Calculated properties

Fe₃Ge₄As₃ (R-3m, no. 166)
functional: r2SCAN
calculated density: 7.84 g/cm3
energy relative to competing phases: 197 meV/atom
cohesion energy: 3.69 eV/atom
electronic density of states at the Fermi level N(EF): 0.06 per eV per atom

ordered Zr₀.₅Ti₀.₅Zn (Fm-3m, no. 225)
functional: r2SCAN
calculated density: 6.66 g/cm3
cohesion energy: 3.59 eV/atom
electronic density of states at the Fermi level N(EF): 0.20 per eV per atom

CsCuZrTe3 (P21/m)
functional: r2SCAN+rVV10
calculated density: 5.60 g/cm3
energy relative to competing phases: 10 meV/atom
cohesion energy: 4.04 eV/atom

ScCuAuZn (P4/nmm)
functional: r2SCAN
calculated density: 9.52 g/cm3
cohesion energy: 3.57 eV/atom
electronic density of states at the Fermi level N(EF): 0.427 per eV per atom

BeBaAs₂ (Imm2, no. 44)
functional: PBE
calculated density: 5.29 g/cm3
energy relative to competing phases: -8 meV/atom
cohesion energy: 3.56 eV/atom

CoAsO₄ (P3₁21, no. 152)
functional: r2SCAN+U
calculated density: 3.81 g/cm3
energy relative to competing phases: 102 meV/atom

Cr₂SiO₆ (P4₂/mnm, no. 136)
functional: r2SCAN+U
calculated density: 4.73 g/cm3
electronic density of states at the Fermi level N(EF): 0.158 per eV per atom

GaAgCs₂F₆ (Fm-3m, no. 225)
functional: r2SCAN+rVV10
calculated density: 5.57 g/cm3
energy relative to competing phases: -50 meV/atom
cohesion energy: 4.06 eV/atom

SnPtTe (Pca2₁, no. 29)
functional: r2SCAN
calculated density: 10.45 g/cm3
energy relative to competing phases: -94 meV/atom

vanadium monoxide (VO) (Pmmn, no. 59)
functional: r2SCAN+rVV10
calculated density: 5.78 g/cm3
cohesion energy: 6.17 eV/atom
measured: VO (Fm-3m): cohesive energy = 1195 kJ/mol (heats of formation); VO (cubic, defect NaCl type, Fm-3m): density = 5.76 g/cm³

Ag₃TlS₂ (C2/m, no. 12)
functional: PBE
calculated density: 6.74 g/cm3
energy relative to competing phases: 34 meV/atom
cohesion energy: 2.74 eV/atom

SrSiF6 (R-3)
functional: r2SCAN
calculated density: 4.10 g/cm3
energy relative to competing phases: -106 meV/atom
cohesion energy: 5.28 eV/atom

BeCu₂SiTe₄ (P-42m, no. 111)
functional: r2SCAN
calculated density: 5.58 g/cm3
cohesion energy: 3.35 eV/atom
electronic density of states at the Fermi level N(EF): 0.044 per eV per atom

TlNbOBr4 (C2)
functional: vdW-DF3-opt2
calculated density: 5.59 g/cm3
energy relative to competing phases: -22 meV/atom

Ni₃Mn (R-3m, no. 166)
functional: r2SCAN
calculated density: 8.56 g/cm3
cohesion energy: 4.48 eV/atom
electronic density of states at the Fermi level N(EF): 0.662 per eV per atom

Cr₂PdO₆ (P4₂/mnm, no. 136)
functional: PBE
calculated density: 5.66 g/cm3
energy relative to competing phases: 90 meV/atom
cohesion energy: 4.80 eV/atom
electronic density of states at the Fermi level N(EF): 0.12 per eV per atom